First-principles data

Mn2 N1 P1 Y1 (Cmcm, No. 63) was studied in PBEsol+DMFT, where its highest long-lived on-site d-electron moment in the paramagnetic (PM) phase equals 2.004 μ_B and its max. instantaneous d moment equals 2.701 μ_B.